MnZn3 (P63/mmc): calculated and measured properties

Lattice constant a: calculated: PBEsol 5.355 Å; PBE 5.469 Å | lab: 2.75 Å (ε', Ni3Sn type, hcp subcell, metastable quenched phase)